Simulation summary

Within MS2, NbRu3B (Pm-3m) is found to have a DOS near EF (about ±0.2 eV) of 0.296 states/eV per atom.
rhombohedral ordered Ge₀.₂₅Si₀.₇₅ (No. 148) (-0.5% biaxial strain in the (0001) plane) was studied in DFT-LDA, where its DOS near EF (about ±0.2 eV) equals 0.114 states/eV per atom.
TiNi3Cu2 (P4/mmm) was studied in DFT-LDA, where its DOS near EF (about ±0.2 eV) equals 0.514 states/eV per atom.
Within vdW-DF-cx, tetragonal MgPd₅P (No. 123) is found to have a DOS near EF (about ±0.2 eV) of 0.304 states/eV per atom.